## Pd2Ag5 in P-1, neutral Ag vacancy (next to 6 Ag and 6 Pd), 28-atom cell, Ag-rich
DFT (r2SCAN) results
formation energy E_f: 1.27 eV

## In4NAs3 in P21
AM05 results
calculated highest occupied to lowest unoccupied eigenvalue gap: 0.000 eV

## Nb₂BaO₆ in Pbam
DFT (r2SCAN) results
me*: 1.01 m_0

## ZnSnHfN in Cmcm
PET-OMAD-S (machine-learned potential) results
volume: 17.8 Å³ per atom

## MnCrMg₆O₈ in P4/mmm
HSE12s results
maximum site-projected spin moment: 4.434 μB

## Nb5GaSn2 in C2/c, neutral Sn-on-Ga antisite, 32-atom cell
DFT (PBEsol) results
mean outward relaxation of the nearest neighbours around the defect: 0.079 Å
maximum displacement of a host atom from its unrelaxed position: 0.088 Å

## Ta2NbW2Mo4 in C2/m, (100) surface, 12.8 Å film
DFT (r2SCAN) results
density of electronic states g(E) within roughly 0.2 eV on either side of the Fermi level: 0.705 states/eV per atom

## CoGe in Pnma, (0 0 1) face, 9.1 Å thick layer
PET-OMat-S (machine-learned potential) results
surface formation energy: 1.56 J/m^2